When the reaction SnCl4(g) → SnCl3* + Cl* (dissociative adsorption) at two neighbouring rebonded atoms at a step's foot (bare Si and bare Si) on stepped Si(001)-(2×1) with rebonded SB steps, H-terminated except at the reaction site (surface supercell of 4.73 nm²) is calculated with r2SCAN+rVV10 (remark: this method missed its lab check on barriers; no saddle was found), the E_a (relative to the path's starting point) is 0.00 eV.

When the reaction O-Sn(NMe2)3* → O-Sn(NMe2)(NMeCH2)* + HNMe2 (hydrogen transfer between ligands; following O-H* + Sn(NMe2)4 → O-Sn(NMe2)3* + HNMe2; the grafted Sn is bonded to one O of the surface) on α-cristobalite SiO2(101) with single silanols (one OH per surface Si) at 4.9 per nm² (surface supercell of 1.63 nm²) is calculated with ωB97M-V//r2SCAN+rVV10 (remark: not checked against measurements; a lower path may exist), the activation energy E_a is 2.10 eV.

When the reaction GeH4(g) → GeH3* + H* (dissociative adsorption) at two neighbouring atoms of a step's edge (bare Si and bare Si) on stepped 4H-SiC(000-1) surface with bilayer steps, H-terminated except at the reaction site (surface supercell of 2.62 nm²) is calculated with HSE06-D3(BJ)//r2SCAN+rVV10 (remark: r2SCAN+rVV10 missed its lab check on barriers; a barrierless path may exist; a spin crossing wasn't calculated; a structure isn't fully relaxed; its electronic state is in doubt), the activation energy with respect to the adsorbed reactant is 0.01 eV, the relative energy of the transition state (zero = separated reactants) is -0.35 eV and the overall energy barrier (largest rise from any state to a later one) is 0.01 eV.

When the reaction SiMe3Cl → SiMe3* + Cl* (SiMe3Cl = chlorotrimethylsilane) on clean (0001) surface of ruthenium (supercell area of 1.01 nm²) is calculated with RPBE//r2SCAN+rVV10 (remark: r2SCAN+rVV10 missed its lab check on barriers), the energy barrier with respect to the adsorbed state is 0.91 eV and the ΔE_TS (vs. separated reactants) is 1.25 eV.

We ran HSE06-D3(BJ)//r2SCAN+rVV10 on the reaction [C5H7O2]* + Hf(OiPr)4 → OiPr* + [C5H7O2]Hf(OiPr)3 (Hf(OiPr)4 = tetraisopropoxohafnium) at a full inhibitor layer of acetylacetone (enol) (bound by Hacac + NH2* → C5H7O2* + NH3; 3.4 per nm²) on amorphous Si3N4 with 4.3×10¹⁴ cm⁻² NH2 and 4.3×10¹⁴ cm⁻² NH (supercell area of 1.16 nm²) (remark: not checked against measurements; crowded by its periodic images; from a constrained structure, not a true saddle; its edge-sharing tetrahedra may be unusually reactive; one patch of a glass that a learned potential made; the slab has a lower form) and found that its energy barrier with respect to the adsorbed state is 5.98 eV.

We ran rev-vdW-DF2 on r2SCAN+rVV10 geometries on the reaction Ta-O + NH3 → Ta-NH2 + H-O of one molecule with one Ta-O bond in amorphous Ta2O5 (at one 2.02 Å bond picked as typical, with the attacked Ta bonded to 6 O, and the leaving O to 2 Ta at an angle of 167° to the bond) (remark: barely checked against measurements; a learned potential made the glass; other bonds change too; probably about 0.2 eV too low, to judge by coupled cluster on molecules; the search is unsure in glasses with a metal; includes the molecule's move from another atom, where it may react more easily; the attacked bond doesn't fully break; a higher saddle may lie on the way) and found that its barrier height from the molecule's lowest-energy configuration adjacent to the bond is 2.59 eV.

We ran RPBE//r2SCAN+rVV10 on the reaction SiHCl3(g) + H* → SiHCl2* + HCl(g) (exchange with a surface group; the two bonds swap partners) at a surface Ge atom on Ge(111)-H surface (surface supercell of 1.25 nm²) (remark: not checked against measurements) and found that its activation energy with respect to the adsorbed reactant is 2.29 eV, its relative energy of the transition state (zero = separated reactants) is 2.48 eV, its reverse barrier from the adsorbed products is 1.62 eV and its overall energy barrier including desorption (largest rise from any state to a later one) is 2.48 eV.

We ran optB88-vdW//r2SCAN+rVV10 on the reaction O-H* + MoOCl4 → O-MoCl4(OH)* on amorphous WO3 slab with a surface OH density of 4.1 per nm², modeling the native oxide on tungsten (supercell area of 1.46 nm²) (remark: r2SCAN+rVV10 missed its lab check on barriers; one patch of a glass that a learned potential made; other bonds change too; the saddle may be that of another motion) and found that its energy barrier with respect to the adsorbed state is 0.93 eV and its ΔE_TS (vs. separated reactants) is -0.09 eV.

We ran HSE06-D3(BJ)//r2SCAN+rVV10 on the reaction SiHCl* → SiH* + Cl* (decomposition of an adsorbed fragment; the group's Cl moves to a surface Ge atom that is three or more bonds from its site) bridging neighbouring atoms of two dimers in one row (Ge and Ge) on otherwise bare Si(001)-2×1 with a single-atomic-layer Ge termination (surface supercell of 2.36 nm²) (remark: r2SCAN+rVV10 missed its lab check on barriers; a state with two lone dangling bonds may have a lower, spin-polarized form) and found that its E_a (relative to the path's starting point) is 1.05 eV and its ΔE‡_rev is 0.75 eV.

When the reaction O-H* + AlMe2Cl → O-AlMeCl* + CH4 (first ligand exchange) on hydroxylated monoclinic ZrO2(001), with 7.5 bridging OH per nm² (1.07 nm² cell) is calculated with RPBE//r2SCAN+rVV10 (remark: r2SCAN+rVV10 missed its lab check on barriers), the activation energy with respect to the adsorbed reactant is 0.59 eV, the relative energy of the transition state (zero = separated reactants) is -0.10 eV and the reverse barrier from the adsorbed products is 1.25 eV.

When the reaction Si-O + H2O → Si-OH + H-O of one molecule with one Si-O bond in BPSG (Si28B6P4O75 model, Si:B:P = 14:3:2) (averaged over 3 representative bonds) is calculated with r2SCAN+rVV10 (remark: barely checked against measurements; the glass is a bond-switching model; probably about 0.2 eV too low, to judge by coupled cluster on molecules; at some sites a higher saddle may lie on the way; at some sites it includes the molecule's move from another atom, where it may react more easily), the barrier height from the molecule's lowest-energy configuration adjacent to the bond is 1.80 eV.

We ran r2SCAN+rVV10 on the reaction Si-O + H2O → Si-OH + H-O of one molecule with one Si-O bond in organosilica glass (SiCOH) with equimolar CH3 and Si (model composition Si22C22O33H66) (bond with the minimum transition-state energy among those sampled) (remark: barely checked against measurements; the glass is a bond-switching model; probably about 0.2 eV too low, to judge by coupled cluster on molecules) and found that its barrier height from the molecule's lowest-energy configuration adjacent to the bond is 1.27 eV.

When the reaction O-H* + O-AlCl2* → (O)2AlCl* + HCl (later ligand exchange; following O-H* + AlCl3 → O-AlCl2* + HCl; the grafted Al is bonded to one O and two OH of the surface) on hydroxyl-covered α-Al2O3(0001) surface bearing 15.3 bridging OH groups nm⁻² (surface supercell of 1.37 nm²) is calculated with rev-vdW-DF2//r2SCAN+rVV10 (remark: r2SCAN+rVV10 missed its lab check on barriers; the saddle covers only part of the step), the activation energy E_a is 0.53 eV, the reverse barrier from the adsorbed products is 0.15 eV and the overall energy barrier including desorption (largest rise from any state to a later one) is 0.79 eV.

We ran rev-vdW-DF2//r2SCAN+rVV10 on the reaction HfCp2Cl2 → Hf(C5H5)2Cl* + Cl* (HfCp2Cl2 = dichlorobis(cyclopentadienyl)hafnium) on TiN(100) (clean surface) (supercell area of 1.16 nm²) (remark: r2SCAN+rVV10 missed its lab check on barriers) and found that its energy barrier with respect to the adsorbed state is 0.56 eV and its ΔE_TS (vs. separated reactants) is -0.47 eV.

We ran ωB97M-V//r2SCAN+rVV10 on the reaction C5H13O3Si* + H2 → C5H14O3Si + H* at a full inhibitor layer of trimethoxy(propyl)silane (bound by Si(nPr)(OMe)3 + H* → SiC5H13O2* + CH4O; 2.5 per nm²) on amorphous HfO2 surface bearing 6.7 OH groups per nm² (supercell area of 1.19 nm²) (remark: r2SCAN+rVV10 missed its lab check on layers' densities and losses; a higher saddle may lie on the way; an approximate top, which may be no true saddle; an unconfirmed saddle; one patch of a glass that a learned potential made; the reference surface relaxed to a lower form; the saddle may be that of another motion) and found that its energy barrier with respect to the adsorbed state is 1.73 eV and its ΔE_TS (vs. separated reactants) is 1.67 eV.

We ran PBE0-D3(BJ) on r2SCAN+rVV10 geometries on the reaction Si-CH3 + H2O → Si-OH + CH4 of one molecule with one Si-CH3 bond in amorphous hydrogenated silicon carbide (a-SiC:H) containing 42 at.% hydrogen (Si40C44H60 model) (bond with the minimum transition-state energy among those sampled) (remark: barely checked against measurements; the glass is a bond-switching model; probably about 0.2 eV too low, to judge by coupled cluster on molecules) and found that its barrier height from the molecule's lowest-energy configuration adjacent to the bond is 1.89 eV.

We ran r2SCAN+rVV10 on the reaction InCH3(g) + H* → InH(CH3)* (insertion in a surface bond) at a surface P atom on GaP(001)-(2×2), H-covered (one H atom per surface dimer, 1.18 nm² supercell) (remark: not checked against measurements) and found that its activation energy with respect to the adsorbed reactant is 0.53 eV, its relative energy of the transition state (zero = separated reactants) is -0.17 eV, its ΔE‡_rev is 1.15 eV and its overall energy barrier (largest rise from any state to a later one) is 0.53 eV.

When the reaction Si2H6(g) → Si2H5* + H* (dissociative adsorption) at the two atoms of one dimer (bare Si and bare Si) on clean Si(001)-2×1 with one Sb atom at the nearest top-layer site of the same type, not bonded to the site (surface supercell of 2.36 nm²) is calculated with r2SCAN+rVV10 (remark: this method missed its lab check on barriers), the activation energy with respect to the adsorbed reactant is 0.16 eV, the relative energy of the transition state (zero = separated reactants) is -0.43 eV, the ΔE‡_rev is 2.18 eV and the overall energy barrier (largest rise from any state to a later one) is 0.16 eV.

When the reaction O-H* + HfCl4 → O-HfCl3* + HCl on amorphous Si2N2O (1.7 NH2/nm², 3.4 OH/nm², 3.4 NH/nm²) (supercell area of 1.18 nm²) is calculated with optB88-vdW//r2SCAN+rVV10 (remark: r2SCAN+rVV10 missed its lab check on barriers; includes a surface proton's move; its edge-sharing tetrahedra may be unusually reactive; one patch of a glass that a learned potential made; the saddle may be that of another motion; the slab has a lower form), the energy barrier with respect to the adsorbed state is 0.91 eV.

When the reaction Hf(NMe2)4 → Hf(NMe2)3* + NMe2* (Hf(NMe2)4 = tetrakis(dimethylamido)hafnium) on clean CoSi2(111) whose top three atomic planes are Si, Co and Si, in that order (supercell area of 1.10 nm²) is calculated with rev-vdW-DF2//r2SCAN+rVV10 (remark: r2SCAN+rVV10 missed its lab check on barriers; crowded by its periodic images), the energy barrier with respect to the adsorbed state is 0.56 eV and the ΔE_TS (vs. separated reactants) is -2.59 eV.

We ran rev-vdW-DF2 on r2SCAN+rVV10 geometries on the reaction Si-O + NH3 → Si-NH2 + H-O of one molecule with one Si-O bond in non-crystalline SiOₓ of composition x = 1.75 (Si40O70 cell) (averaged over 3 representative bonds) (remark: barely checked against measurements; the glass is a bond-switching model; probably about 0.2 eV too low, to judge by coupled cluster on molecules; at some sites the attacked bond doesn't fully break; at some sites it includes the molecule's move from another atom, where it may react more easily) and found that its barrier height from the molecule's lowest-energy configuration adjacent to the bond is 2.16 eV.

When the reaction SiH4(g) + H* → SiH3* + H2(g) (exchange with a surface group; the molecule's H atom bonds to the surface group's H atom, and the rest of the molecule stays on the surface) at a surface N atom on H-passivated GaN(000-1) (fractional H surface coverage 0.75, slab supercell with 1.05 nm² surface area per side) is calculated with r2SCAN+rVV10 (remark: not checked against measurements), the activation energy with respect to the adsorbed reactant is 0.74 eV, the relative energy of the transition state (zero = separated reactants) is 0.30 eV, the reverse barrier from the adsorbed products is 0.71 eV and the overall energy barrier including desorption (largest rise from any state to a later one) is 0.74 eV.

When the reaction Mo(CO)6 → Mo(CO)5* + CO* on NiAl(110) (clean surface) (supercell area of 0.92 nm²) is calculated with r2SCAN+rVV10 (remark: this method missed its lab check on barriers), the energy barrier with respect to the adsorbed state is 0.02 eV and the ΔE_TS (vs. separated reactants) is -0.89 eV.

We ran HSE06-D3(BJ)//r2SCAN+rVV10 on the reaction H2(g) + Cl* → H* + HCl(g) (exchange with a surface group; the two bonds swap partners) at a surface Si atom on Si(001)-(2×1)-Cl surface, one P atom located just below the surface reaction site (surface supercell of 2.36 nm²) (remark: not checked against measurements; its electronic state is in doubt) and found that its activation energy with respect to the adsorbed reactant is 1.96 eV, its relative energy of the transition state (zero = separated reactants) is 1.91 eV and its reverse barrier from the adsorbed products is 1.35 eV.